Simulation summary

r2SCAN on HSE06 geometries run on 4H-SiC, complex formed by C-site S and Si-site vanadium, 4H polytype, charge +1, spin 1, on the quasi-cubic site of C and the quasi-cubic site of Si, about C3v symmetry, nucleus: Si with 4 C at 1.85 to 1.93 Å, 2.71 Å from the atom with the most spin, mean of 3 alike finished: net spin within the atom's Voronoi cell = 0.018 electrons
HSE06 run on monoclinic HfO2 in P21/c, monoclinic, Nb_Hf–Sc_Hf complex, charge +1, spin 1/2, about C1 symmetry, nucleus: Hf with 7 O at 2.05 to 2.23 Å, 2.23 Å from the atom with the most spin finished: net spin within the atom's Voronoi cell = -0.012 electrons, site-projected net spin of p character (PAW sphere) = -0.001 electrons, d-projected spin magnetization within the atom's PAW sphere = -0.012 electrons